compound, symmetry, method, formation energy from the elements [eV/atom]
Ba8ZnB6N12, Fd-3m, HSE06, -0.97
Sr3Pt2Sb2Cl2, R-3m, r²SCAN+rVV10, -1.62